Computed values

According to ωB97X-D3(BJ), the pre-reaction complex of the gas-phase reaction HF + Si(NH2)(OSiH3)3 → NH3 + SiF(OSiH3)3 (singlet; second reactant: a molecular model of an amino group on oxide; surface modeled: silicon oxynitride) has a separation of the silicon and fluorine atoms between which the reaction forms a bond of 3.16 Å and a Mayer bond order of the Si–F bond formed in the reaction of 0.08. According to r²SCAN + one-dimensional multiphonon theory with HSE06 coupling, a nitrogen–silicon divacancy (V_N–V_Si) in β-Si3N4 (space group P6_3/m, #176) (on the N site with 3 Si neighbours at a mean 1.73 Å, net spin 0 μB at charge -1 and 1 μB at charge -2, in a metastable form at charge -1) (remark: a lower electronic state was found; one charge is never the lowest (negative U); near or past the s-wave limit, so it only shows fast capture; such values missed their lab check badly, and real capture can be far faster) has a hole-capture cross section of the -2 charge state at 300 K, direct multiphonon process of 2.2e-14 cm². According to DFT-r2SCAN, an O atom (bonded to 1 In, 1 Ga and 2 Zn; 2.96 Å from the defect) at an O vacancy holding one H (charge -1; as H on metal; the missing O was bonded to 2 Ga and 1 Zn; nearest metals Ga at 1.6 Å, Zn at 1.7 Å, Ga at 2.1 Å, Ga at 3.1 Å and Zn at 3.5 Å) in amorphous InGaZnO4 quenched at 3 K/ps (remark: not checked against measurements; a learned potential made the glass; it may ionize in a larger cell; metals trap two of the electrons, and in HSE06 such forms are almost never as stable as charge +1; without the cell's charged background, about 0.2 eV higher per unit of positive charge; with the core hole its sign may differ) has an initial-state oxygen 1s core-electron binding energy minus its mean value in the film without defects of 0.14 eV and a ΔEB(O 1s, initial state) with respect to the same site in the defect-free cell of -0.05 eV. At the ωB97M-V//ωB97X-D3(BJ) level, the abstraction SiH3N(CH3)2(g) + CH3(g) → SiH3N(CH2)(CH3)(g) + CH4(g) shows a molar reaction enthalpy ΔrH at T = 298 K of -57.5 kJ/mol, a reaction Gibbs free energy (T = 100 °C, p = 1 bar) of -58.4 kJ/mol, a reaction Gibbs free energy (T = 200 °C, p = 1 bar) of -58.6 kJ/mol, a reaction Gibbs free energy (T = 300 °C, p = 1 bar) of -58.8 kJ/mol and a reaction Gibbs free energy (T = 400 °C, p = 1 bar) of -58.9 kJ/mol.